DFT results

SiH4* + Cl* → SiH3* + HCl* step on Si-terminated CoSi2(111) bearing a Cl precoverage of 9.9 atoms per nm², 1.12 nm² cell | RPBE//rev-vdW-DF2 (remark: the surface itself rearranges; the layer rearranges into a lower form than its reference; the layer has a lower arrangement that the search missed; the barrier may be too high, as the path starts above the reactants' lowest state; the layer rearranges into a higher form than its reference, and a lower one may exist; may include a further rebuilding of the surface) | transition-state energy relative to the separately adsorbed reactants: 3.36 eV
the reaction Ru(Me-amd)2(CO)2* + H* → Ru(Me-amd)(CO)2* + HMe-amd* on Ru(0001) precovered with 5.0 H per nm², 1.59 nm² cell, HMe-amd: N,N'-dimethylacetamidine, Me-amd: N,N'-dimethylacetamidinate | rev-vdW-DF2 (remark: this method missed its lab check on clean surfaces' barriers; the barrier may be far too high, as the path may not begin at the reactant's lowest pose; the saddle has no imaginary mode on a rigid slab; the search may have missed a lower arrangement of the layer; the barrier may be too low, as DFT didn't follow the whole path; DFT didn't follow the whole path) | transition-state energy relative to the separately adsorbed reactants: 1.64 eV
the reaction Cu(P(CH3)3)(Cp)* + H* → Cu(P(CH3)3)* + CpH* on Cu(111) | r2SCAN+rVV10//rev-vdW-DF2 (remark: the same calculation in rev-vdW-DF2 missed its lab check; only an estimate, as no saddle converged) | transition-state energy relative to the separately adsorbed reactants: 0.81 eV
reaction Al(CH3CH(CH2)CH3)3Cl* + NiCl* → Al(CH3CH(CH2)CH3)2Cl* + Ni(CH3CH(CH2)CH3)Cl* on Al-terminated Ni2Al3(10-11) | r2SCAN+rVV10//rev-vdW-DF2 (remark: the same calculation in rev-vdW-DF2 missed its lab check; the saddle is only one stage's, and another may be higher; DFT didn't follow the whole path; the saddle is mainly another motion than the bond's breaking) | transition-state energy relative to the separately adsorbed reactants: 0.72 eV
(chd)Rh* + O* -> (cyclo[CH2CHCHCHCHCH])Rh* + OH* on rhodium(100), chd: 1,3-cyclohexadiene | rev-vdW-DF2 (remark: this method missed its lab check; a lower path, on which other bonds change too, may exist) | transition-state energy relative to the separately adsorbed reactants: 0.98 eV
Ir(100) surface reaction Ir(acac)3* + O* → Ir(CH3C(O)CHC(CH2)O)(acac)2* + OH*, acac: acetylacetonate | rev-vdW-DF2 (remark: this method missed its lab check; the barrier may be too low, as DFT didn't follow the whole path) | transition-state energy relative to the separately adsorbed reactants: 0.77 eV
Al(C2H5)3* + NiCl2* → Al(C2H5)3Cl* + NiCl* step on the (100) surface of NiAl with Al termination | rev-vdW-DF2 (remark: this method missed its lab check; close to its periodic image, so may depend on the cell's size; the barrier may be far too high, as the path may not begin at the reactant's lowest pose; only an estimate, as no saddle converged) | transition-state energy relative to the separately adsorbed reactants: 0.43 eV
ZrCl4* + H* → ZrCl3* + HCl* step on Al-terminated ZrAl3(110) with the D0₂₃ structure | rev-vdW-DF2 (remark: this method missed its lab check) | transition-state energy relative to the separately adsorbed reactants: 2.47 eV
reaction HfNCl3* + H* → HfNCl2* + HCl* on the Hf/N-terminated HfN(100) surface | optB88-vdW//rev-vdW-DF2 (remark: the same calculation in rev-vdW-DF2 missed its lab check; freeing the products takes more than this barrier; a much lower path may exist; the path's real top is probably higher; only an estimate, as no saddle converged; a reactant or product has no intact minimum) | transition-state energy relative to the separately adsorbed reactants: 2.88 eV
surface reaction CHC(O)CHC(O)O* + O* ⟶ CC(O)CHC(O)O* + OH* on the Pt(111) slab | r2SCAN+rVV10//rev-vdW-DF2 (remark: the same calculation in rev-vdW-DF2 missed its lab check) | transition-state energy relative to the separately adsorbed reactants: 1.61 eV
MoO2Cl2* + SiCl3* → MoO2Cl* + SiCl4* step on the (110) surface of Mo5Si3 with Si termination | rev-vdW-DF2 (remark: this method missed its lab check) | transition-state energy relative to the separately adsorbed reactants: 1.09 eV
reaction Ni(iPr-amd)2* + H* → Ni(iPr-amd)* + HiPr-amd* on Ni/Si-terminated NiSi(010) (axes b < a < c), HiPr-amd: N,N'-diisopropylacetamidine, iPr-amd: N,N'-diisopropylacetamidinate | RPBE//rev-vdW-DF2 (remark: the surface itself rearranges; the barrier may be far too high, as the path may not begin at the reactant's lowest pose; may include a sideways shift of the top layer, which this method favours; only an estimate, as no saddle converged) | transition-state energy relative to the separately adsorbed reactants: 2.21 eV
conversion of adsorbed Al(CH3)2Cl2 and adsorbed RuCl3 into adsorbed Ru(CH3)Cl3 and adsorbed Al(CH3)Cl2 on Al/Ru-terminated RuAl(110) | RPBE//rev-vdW-DF2 (remark: a bond is so stretched that an adsorbate may be little more than its pieces; close to its periodic image, so may depend on the cell's size; only an estimate, as no saddle converged) | transition-state energy relative to the separately adsorbed reactants: 0.14 eV
reaction Mo((CH3)3CN)2(N(CH3)2)2* + H* → Mo((CH3)3CN)2(N(CH3)2)* + HN(CH3)2* on Si-terminated hexagonal MoSi2(10-11) | r2SCAN+rVV10//rev-vdW-DF2 (remark: the same calculation in rev-vdW-DF2 missed its lab check; a much lower path may exist; only an estimate, as no saddle converged) | transition-state energy relative to the separately adsorbed reactants: 1.72 eV
Mo(NH2)Br3* + H* → Mo(NH2)Br2* + HBr* on the Mo/N-terminated β-Mo2N(001) surface | rev-vdW-DF2 (remark: this method missed its lab check; the path's real top is probably higher; only an estimate, as no saddle converged) | transition-state energy relative to the separately adsorbed reactants: 2.52 eV
the reaction Ta((CH3)3CN)(N(CH3)2)2N* + H* → Ta((CH3)3CN)(N(CH3)2)N* + HN(CH3)2* on N-terminated ε-TaN(10-11) | RPBE//rev-vdW-DF2 | transition-state energy relative to the separately adsorbed reactants: 2.23 eV
conversion of surface-bound WCl6 and BH2 into surface-bound WCl5 and BH2Cl on W(110) | RPBE//rev-vdW-DF2 (remark: only an estimate, as no saddle converged; further bonds break past the saddle) | transition-state energy relative to the separately adsorbed reactants: 0.03 eV
Al(CH3)3Cl* + Cu* → Al(CH3)2Cl* + Cu(CH3)* on η2-CuAl(001) (axes b < c < a) with mixed Al/Cu termination | RPBE//rev-vdW-DF2 | transition-state energy relative to the separately adsorbed reactants: 0.58 eV
reaction Sc(MeCp)3* + H* → Sc(MeCp)2* + MeCpH* on Sc/Si-terminated ScSi(010) (axes c < a < b), MeCpH: 1-methylcyclopentadiene | r2SCAN+rVV10//rev-vdW-DF2 (remark: the same calculation in rev-vdW-DF2 missed its lab check; an adsorbed state has a lower form, perhaps behind a barrier; the saddle is only one stage's, and another may be higher; DFT didn't follow the whole path) | transition-state energy relative to the separately adsorbed reactants: 1.24 eV
TaI5* + H* → TaI4* + HI* step on Al-terminated Al3Ta(110) bearing a H precoverage of 17.2 atoms per nm², 1.4 nm² cell | RPBE//rev-vdW-DF2 (remark: the surface itself rearranges; it may split as it lands; the barrier may be too high, as the path starts above the reactants' lowest state; the layer rearranges into a higher form than its reference, and a lower one may exist; the search may have missed a lower arrangement of the layer; may include a further rebuilding of the surface; the path's real top is probably higher; only an estimate, as no saddle converged) | transition-state energy relative to the separately adsorbed reactants: 3.26 eV
the reaction H2O2* + O* → OOH* + OH* on Mo(110) precovered with 10.7 O per nm², 1.12 nm² cell | optB88-vdW//rev-vdW-DF2 (remark: the same calculation in rev-vdW-DF2 missed its lab check on clean surfaces' barriers; an adsorbed state may be short-lived; the layer has a lower arrangement that the search missed; the layer rearranges into a higher form than its reference, and a lower one may exist; only an estimate, as no saddle converged) | transition-state energy relative to the separately adsorbed reactants: 0.54 eV
reaction Pt(CH3)3(Cp)* + H* → Pt(CH3)3* + CpH* on Si-terminated PtSi(011) (axes b < a < c) precovered with 2.5 H per nm², 1.58 nm² cell | r2SCAN+rVV10//rev-vdW-DF2 (remark: the same calculation in rev-vdW-DF2 missed its lab check on clean surfaces' barriers; the path may rise further; only an estimate, as no saddle converged) | transition-state energy relative to the separately adsorbed reactants: 1.30 eV
NbCl5* + H* → NbCl4* + HCl* step on Si-terminated NbSi2(10-12) bearing a H precoverage of 9.8 atoms per nm², 1.53 nm² cell | rev-vdW-DF2 (remark: this method missed its lab check on clean surfaces' barriers; the surface itself rearranges; the layer rearranges into a higher form than its reference, and a lower one may exist) | transition-state energy relative to the separately adsorbed reactants: 1.69 eV | transition-state energy relative to that on the clean surface, both referenced to the gas phase: 0.88 eV
the reaction Si3H8* + F* → SiH3SiH2SiH2* + HF* on Si/Ti-terminated Ti5Si3(0001) | r2SCAN+rVV10//rev-vdW-DF2 (remark: the same calculation in rev-vdW-DF2 missed its lab check; run without spin, with rev-vdW-DF2's change with spin added; the program warned about an electronic state; a much lower path may exist; only an estimate, as no saddle converged) | transition-state energy relative to the separately adsorbed reactants: 2.52 eV